Q: What does r²SCAN give for YbHgSn (P63mc) (+1% biaxial strain in the (0001) plane) (remark: doubtful)?
A: The near-Fermi-level density of states (DOS, window half-width ≈ 0.2 eV) is 0.746 states/eV per atom.